Simulation summary

Within r2SCAN meta-GGA, tetragonal Be4 Cd1 Te5 in I4̄m2 (uniaxial strain ∥ [001]: +0.8%) is found to have a calculated minimum direct energy gap of 2.209 eV.